Computed values

r2SCAN ΔSCF on r2SCAN+rVV10 geometries run on a-InGaZnO4 with OH coverage of 6.9 nm⁻², Si atom (in Cl4Si2; bonded to Cl and Si, and to 2 O of the surface) of the adsorbed product of the step O-H* + O-Si(SiCl3)Cl2* → (O)2Si(SiCl3)Cl* + HCl (earlier: Si2Cl6 binds at O-H and loses Cl as HCl; SiCl3 = trichlorosilyl), coverage 0.86 × 10¹⁴ cm⁻² (remark: its lab check passed, but had no case like this; one small patch, and a learned potential made the glass; the surface is metastable, as it has a lower form; the product may have lower forms) finished: Si 2p3/2 XPS peak position on a binding-energy scale zeroed at the adsorbate-free surface's vacuum level and calibrated with one measured line = 106.68 eV
PBEsol ΔSCF on r2SCAN+rVV10 geometries run on amorphous SiO2 surface with Si-CH3 species at an areal density of 4.1 nm⁻², surface Si atom (bonded to 2 O and C, and to Cl of the adsorbate; 1.9 Å below the adsorbate-free surface's top heavy atom) beside reacted ZrCl4 (split into Cl3Zr (on O) and Cl (on Si)), coverage 0.69 × 10¹⁴ cm⁻² (remark: its lab check passed, but had no case like this; one small patch, and a learned potential made the glass; other products may be lower) finished: Si 2p3/2 XPS peak position on a binding-energy scale zeroed at the adsorbate-free surface's vacuum level and calibrated with one measured line = 107.38 eV, Si 2p3/2 binding energy shift relative to the substrate peak = -0.46 eV
r2SCAN ΔSCF on r2SCAN+rVV10 geometries run on bare Ru(0001), Si atom (in C2H6NSi; bonded to N, and to 3 Ru of the surface) of reacted SiH3(NMe2) (split into C2H6NSi (on Ru) and 3 × H (on Ru)), coverage 0.99 per nm² (remark: its lab check passed, but had no case like this; other products may be lower) finished: Si 2p3/2 binding energy (referenced to the Fermi level, calibrated to one measured line) = 99.54 eV
PBEsol ΔSCF on r2SCAN+rVV10 geometries run on clean Cu(111) surface, Si atom (bonded to H and 3 C) of intact adsorbed SiHMe3, coverage 1.14 × 10¹⁴ cm⁻² (remark: its lab check passed, but had no case like this) finished: Si 2p3/2 binding energy (referenced to the Fermi level, calibrated to one measured line) = 100.19 eV
PBEsol ΔSCF on r2SCAN+rVV10 geometries run on Si(100)-(2×1), with one H on each dimer atom, surface Si atom (bonded to H and 2 Si, and to C of the adsorbate; 0.1 Å above the adsorbate-free surface's top heavy atom; one of 2 alike) beside reacted C2H2 (inserted into a surface Si-Si bond), coverage 0.85 per nm² (remark: other products may be lower) finished: Si 2p3/2 XPS peak position on a binding-energy scale zeroed at the adsorbate-free surface's vacuum level and calibrated with one measured line = 104.36 eV, Si 2p3/2 binding energy shift relative to the substrate peak = 0.37 eV
PBEsol ΔSCF on r2SCAN+rVV10 geometries run on clean C54-TiSi2(001), surface Si atom (bonded to 3 Si and 3 Ti, and to O and Ru of the adsorbate; 0.3 Å below the adsorbate-free surface's top heavy atom) beside reacted RuO4 (split into O3Ru (on Si and Ti) and O (on Si and Ti)), coverage 0.64 × 10¹⁴ cm⁻² (remark: its lab check passed, but had no case like this; the thin slab distorts; the surface is metastable, as it has a lower form; other products may be lower) finished: Si 2p3/2 binding energy (referenced to the Fermi level, calibrated to one measured line) = 100.05 eV, Si 2p3/2 binding energy shift relative to the substrate peak = 0.90 eV
HSE06 ΔSCF on r2SCAN+rVV10 geometries run on bare Ge(100) slab with p(2×2) dimer buckling, Si atom (bonded to N and 3 C) of intact adsorbed SiMe3(NMe2), coverage 0.78 × 10¹⁴ cm⁻² (remark: its lab check passed, but had no case like this) finished: Si 2p3/2 XPS peak position on a binding-energy scale zeroed at the adsorbate-free surface's vacuum level and calibrated with one measured line = 106.28 eV
RPBE ΔSCF on r2SCAN+rVV10 geometries run on bare, unpassivated (110) RuAl, Si atom (in C2H6Si; bonded to 2 C, and to 2 Ru of the surface) of reacted SiHMe3 (split into C2H6Si (on Ru), H (on Ru) and CH3 (on Ru)), coverage 1.00 × 10¹⁴ cm⁻² (remark: its lab check passed, but had no case like this; other products may be lower) finished: Si 2p3/2 binding energy (referenced to the Fermi level, calibrated to one measured line) = 99.41 eV
PBEsol ΔSCF on r2SCAN+rVV10 geometries run on Ir(111), with a quarter layer of O in fcc hollows (2×2), Si atom (bonded to N and 3 C) of intact adsorbed SiMe3(NMe2), coverage 0.98 per nm² (remark: its lab check passed, but had no case like this; at best metastable, as a reacted form is lower; the hole is probably overscreened in this small cell) finished: Si 2p3/2 binding energy (referenced to the Fermi level, calibrated to one measured line) = 100.40 eV
PBEsol ΔSCF on r2SCAN+rVV10 geometries run on clean NiSi(010) surface (indexed in Pnma with b as the shortest axis), surface Si atom (bonded to 6 Ni, and to Ti of the adsorbate; 1.4 Å below the adsorbate-free surface's top heavy atom) beside reacted TiCl4 (split into Cl3Ti (on Ni and Si) and Cl (on Si)), coverage 0.89 × 10¹⁴ cm⁻² (remark: its lab check passed, but had no case like this; the thin slab distorts; the surface is metastable, as it has a lower form; other products may be lower) finished: Si 2p3/2 binding energy (referenced to the Fermi level, calibrated to one measured line) = 99.53 eV, Si 2p3/2 binding energy shift relative to the substrate peak = -0.23 eV
RPBE ΔSCF on r2SCAN+rVV10 geometries run on bare NiAl(110), Si atom (bonded to 2 F, and to 2 Ni of the surface) of intact adsorbed SiF2, coverage 1.08 per nm² (remark: its lab check passed, but had no case like this) finished: Si 2p3/2 binding energy (referenced to the Fermi level, calibrated to one measured line) = 100.90 eV
HSE06 ΔSCF on r2SCAN+rVV10 geometries run on OH-terminated m-HfO2(001) (7.6 bridging OH nm⁻²), Si atom (in C3H9Si; bonded to 3 C, and to O of the surface) of the adsorbed product of the step O-H* + SiMe3(NMe2) → O-SiMe3* + HNMe2, coverage 0.95 × 10¹⁴ cm⁻² (remark: its lab check passed, but had no case like this; the product may have lower forms) finished: Si 2p3/2 XPS peak position on a binding-energy scale zeroed at the adsorbate-free surface's vacuum level and calibrated with one measured line = 105.63 eV
PBEsol ΔSCF on r2SCAN+rVV10 geometries run on bare Mo(110), Si atom (in Cl3Si; bonded to 3 Cl, and to 2 Mo of the surface) of the adsorbed product of the step SiCl4 → SiCl3* + Cl*, coverage 0.89 per nm² (remark: its lab check passed, but had no case like this; the product may have lower forms) finished: Si 2p3/2 binding energy (referenced to the Fermi level, calibrated to one measured line) = 101.17 eV
PBEsol ΔSCF on r2SCAN+rVV10 geometries run on bare CoSi2(111) slab whose topmost trilayer is Si–Co–Si, surface Si atom (bonded to 3 Co and 3 Si, and to F of the adsorbate; level with the adsorbate-free surface's top heavy atom) beside reacted SF6 (split into F3S (on Co) and 3 × F (on Si)), coverage 0.91 × 10¹⁴ cm⁻² (remark: its lab check passed, but had no case like this; other products may be lower) finished: Si 2p3/2 binding energy (referenced to the Fermi level, calibrated to one measured line) = 100.29 eV, Si 2p3/2 binding energy shift relative to the substrate peak = 0.71 eV
r2SCAN ΔSCF on r2SCAN+rVV10 geometries run on bare, unpassivated (100) TiN, Si atom (in H9NSi3; bonded to 4 H and N, and to N of the surface) of reacted trisilylamine (rearranged), coverage 0.86 × 10¹⁴ cm⁻² (remark: its lab check passed, but had no case like this; other products may be lower) finished: Si 2p3/2 binding energy (referenced to the Fermi level, calibrated to one measured line) = 101.50 eV
HSE06 ΔSCF on r2SCAN+rVV10 geometries run on β-Si3N4 (0001) with surface densities of 6.0 nm⁻² for NH2 and 6.0 nm⁻² for NH, Si atom (bonded to 2 F, and to N of the surface) of intact adsorbed SiF2, coverage 0.67 × 10¹⁴ cm⁻² (remark: its lab check passed, but had no case like this; at best metastable, as a reacted form is lower) finished: Si 2p3/2 XPS peak position on a binding-energy scale zeroed at the adsorbate-free surface's vacuum level and calibrated with one measured line = 105.47 eV, Si 2p3/2 binding energy shift relative to the substrate peak = 0.80 eV
HSE06 ΔSCF on r2SCAN+rVV10 geometries run on gaseous chlorotrimethylsilane (SiMe3Cl), Si atom (bonded to 3 C and Cl), isolated molecule finished: silicon 2p3/2 ionisation energy referred to the vacuum level and calibrated against one measured line = 106.95 eV, silicon 2p3/2 core-electron binding energy shift (ΔCEBE) from Si bonded to 4 H in gaseous SiH4 = -0.15 eV